Calculated properties

At the r²SCAN level, an O atom (bonded to 2 In and 2 Zn; 3.74 Å from the defect) at an O vacancy (charge +2; the missing O was bonded to 3 In; nearest metals In at 1.9 Å, In at 2.1 Å, In at 2.6 Å, Zn at 2.9 Å and Zn at 3.3 Å) in amorphous indium-zinc oxide (1:1 In:Zn) (remark: not checked against measurements; a learned potential made the glass; without the cell's charged background, about 0.2 eV higher per unit of positive charge; with the core hole its sign may differ) shows an initial-state chemical shift of the O 1s binding energy from its mean in the defect-free film of 0.27 eV and an initial-state O 1s core-level binding energy shift relative to the same atom in the defect-free structure of -0.03 eV. At the rev-vdW-DF2 with HSE06 band edges level, a K interstitial in ZrO2 (Pca21, no. 29) (chemical potentials referenced to the elemental phases) (remark: a lower state may be missing; not checked against measurements) shows an energy of defect formation with the Fermi level at the gap centre of 5.03 eV and a stable charge state q at midgap EF of 1 e. According to RPBE//rev-vdW-DF2, the surface reaction CH3CHC(O)CCHC* + O* ⟶ CH2CHC(O)CCHC* + OH* on the Mo(110) slab (remark: not checked against measurements) has a reaction energy relative to isolated adsorbed species, without coadsorbate interactions of 0.80 eV. According to LAK on r2SCAN geometries, an O atom (bonded to 1 In and 2 Zn at 1.93 to 2.08 Å) in amorphous indium-zinc oxide (1:5 In:Zn) (sample 1, generated by quenching, no defect introduced) (remark: such values missed their lab check; a learned potential made the glass; the sign means little, as η is near 1) has a C_Q(¹⁷O) of -4.44 MHz. According to HSE06 + transition-state theory with r2SCAN prefactors, interstitial H in a non-crystalline In-Ga-Zn mixed oxide (In:Ga:Zn = 3:1:1 by moles of metal) (168-atom model no. 5) (remark: a learned potential made the glass; the activation energy is too high, to judge by measurements) has a log10(D [cm²/s]) (q = +1, T = 100 °C) of -18.2, a log10(D [cm²/s]) (q = +1, T = 200 °C) of -14.5, a log10(D [cm²/s]) (q = +1, T = 300 °C) of -12.1 and a log10(D [cm²/s]) (q = +1, T = 400 °C) of -10.4. At the PBEsol level, the band of the O-Si stretch of SiH3 bonded to O (mixed with the Si-O stretch of O bonded to Hf and Si; symmetric Hf-O stretch of O bonded to Hf and Si; one mode per cell) at the reacting site after the step Hf-O-H* + SiH3(NiPr2) → Hf-O-SiH3* + HNiPr2 (earlier: HfCl4 binds at O-H and loses Cl as HCl, then H2O replaces the grafted group's Cl with OH, releasing HCl (three times)) on α-cristobalite SiO2(101) with 4.9 single silanols per nm² (1.6 nm² cell) (remark: the product may have lower forms) shows an average bond length for the stretching mode of 1.644 Å. At the r²SCAN level, a Ga atom (with a share of the trapped electrons; neighbours O at 1.86, 1.88 and 2.01 Å; nearest metal In at 2.70 Å; 1.6 Å from the defect) at an O vacancy (charge 0; the missing O was bonded to 1 In and 2 Ga; nearest metals Ga at 1.6 Å, In at 1.6 Å, Ga at 2.7 Å, Ga at 3.0 Å and In at 3.2 Å) in amorphous indium-gallium oxide (1:1 In:Ga) (remark: such values missed their lab check; a learned potential made the glass) shows a ⁷¹Ga quadrupolar coupling constant C_Q of -21.3 MHz and an asymmetry parameter of the nuclear quadrupole interaction of 0.84. According to RPBE ΔSCF on r2SCAN+rVV10 geometries, a surface Si atom (bonded to 2 Co and Si, and to F and C of the adsorbate; 0.3 Å above the adsorbate-free surface's top heavy atom) beside reacted CF (split into C (on Si) and F (on Si)) on bare CoSi2(111), ending in a Si-Co-Si trilayer (coverage 0.91 per nm²) (remark: its lab check passed, but had no case like this; other products may be lower) has a Si 2p3/2 core-level binding energy (CLBE, Fermi-level reference, aligned to one measured peak) of 100.08 eV and a XPS chemical shift of Si 2p3/2 from the substrate component of 0.58 eV. At the B2GP-PLYP-D3(BJ)//ωB97X-D3(BJ) level, the gas-phase dissociative ionization e⁻ + GaMe(OAc) → GaMe⁺ + OAc + 2 e⁻ (remark: not checked against measurements) shows a 0 K thermochemical threshold energy of 10.88 eV. At the scalar-relativistic MP2 level, an isolated system of one neutral silicon atom and one neutral zinc atom (lowest-lying state found, central collision (b = 0), energy in the centre-of-mass frame) (remark: not checked against measurements) shows a r_min at 1 eV of 1.814 Å, a r_min at 3 eV of 1.667 Å, a r_min at 10 eV of 1.431 Å, a r_min at 30 eV of 1.169 Å, a r_min at 100 eV of 0.895 Å and a r_min at 300 eV of 0.687 Å. At the ωB97X-D3(BJ) level, gaseous SnMe3(acac)⁻ (doublet, anion of: (acetylacetonato)trimethyltin) shows a Hirshfeld spin population on the acetylacetonato ligand of 0.97. According to r²SCAN, a Ga atom (with a share of the trapped electrons; neighbours O at 1.82, 1.88 and 1.89 Å; nearest metal Ga at 2.59 Å; 1.58 Å from the defect) at an O vacancy (charge 0; the missing O was bonded to 2 Ga and 1 Zn; nearest metals Ga at 1.4 Å, Ga at 1.6 Å, Zn at 1.7 Å, Zn at 3.3 Å and Zn at 3.4 Å) in amorphous gallium-zinc oxide (1:5 Ga:Zn) (remark: such values missed their lab check; a learned potential made the glass; the sign means little, as η is near 1) has a ⁷¹Ga quadrupolar coupling constant C_Q of -9.1 MHz and an asymmetry parameter of the nuclear quadrupole interaction of 0.90. According to r2SCAN on rescaled PBEsol geometries, an isolated [2-1-10] nanowire with a diameter of 1.27 nm, made of Co (P63/mmc, no. 194) (periodic cell containing 30 atoms) (remark: this method missed its lab check on elements' work functions) has a WF of 4.59 eV. According to transition-state theory on rev-vdW-DF2 with r2SCAN+rVV10's prefactor, a single W adatom on one-layer WS2 (remark: the same calculation in r2SCAN+rVV10 missed its lab check on barriers; the adatom is metastable, as it's lower once it enters or rearranges the surface) has a jump rate per path along the easiest diffusion direction at 25 °C of 150000 s⁻¹, a jump rate per path along the easiest diffusion direction at 100 °C of 4.9e+06 s⁻¹, a jump rate per path along the easiest diffusion direction at 250 °C of 2.6e+08 s⁻¹ and a jump rate per path along the easiest diffusion direction at 400 °C of 2.4e+09 s⁻¹. According to PBEsol (partly with r2SCAN force constants) + T-matrix and Boltzmann transport, the B vacancy in c-BAs (q = -3, defect density 1×10²⁰ cm⁻³, without phonon-carrier scattering) (remark: the same calculation in r2SCAN missed its lab check on dopants that give free carriers; from a small supercell, whose images affect the defect strongly; a lower structure may have been missed; this charge state may not be the stable one) has a mode-averaged phonon-defect scattering rate at ν = 1.5 THz of 0.86 ns⁻¹, a mode-averaged phonon-defect scattering rate at ν = 2 THz of 3.0 ns⁻¹, a mode-averaged phonon-defect scattering rate at ν = 3 THz of 25 ns⁻¹, a mode-averaged phonon-defect scattering rate at ν = 4 THz of 150 ns⁻¹, a mode-averaged phonon-defect scattering rate at ν = 6 THz of 83 ns⁻¹ and a mode-averaged phonon-defect scattering rate at ν = 8 THz of 70 ns⁻¹. According to LAK on r2SCAN geometries, an O atom (bonded to 1 In and 2 Ga at 1.87 to 2.11 Å) (the higher in coupling of 2 such) in amorphous In-Ga oxide (In:Ga = 1:5) (defect-free, quenched sample 1) (remark: such values missed their lab check; a learned potential made the glass) has a C_Q(¹⁷O) of 4.94 MHz.